{"formula": "(101̄0) wurtzite zinc(II) selenide surface", "case": "7.0 Å slab", "xc": "HSE06@PBE", "valence band maximum below the vacuum level [eV]": 6.37, "expt.": "ZnSe (phase not stated): ionisation energy 6.82 eV (photothreshold)"}
{"formula": "2H-zinc(II) sulfide", "xc": "GGA-PBE", "remark": "doubtful: it includes the strain energy of another functional's geometry", "formation enthalpy [eV atom⁻¹]": -0.81, "expt.": "ZnS (zincblende, F-43m): formation enthalpy -206 kJ/mol (298.15 K)"}
{"formula": "(110) zinc-blende boron monophosphide surface", "case": "16.1 Å slab", "xc": "GGA-PBEsol", "valence band maximum below the vacuum level [eV]": 5.50}
{"formula": "(110) tetragonal silver indium diselenide surface", "case": "6.4 Å slab", "xc": "GGA-PBEsol", "specific surface energy [J/m2]": 0.33}